DFT results

Within PBE, the cubic TiNiSi (110) surface in F-43m (t<sub>film</sub> = 7.9 Å) is found to have a surface formation energy of 2.35 J m⁻².